Computed values

CrCoAl5 (P4/mmm), neutral Al vacancy (11-fold site), 28-atom cell by PBEsol+DMFT => largest screened d-shell local moment in the paramagnetic phase 2.758 μB, largest instantaneous d-shell magnetic moment 3.203 μB
chromium phosphide (CrP) (No. 15) by PBEsol+DMFT => largest screened d-shell local moment in the paramagnetic phase 0.346 μB, largest instantaneous d-shell magnetic moment 1.924 μB, quasiparticle mass enhancement factor m*/mb 1.354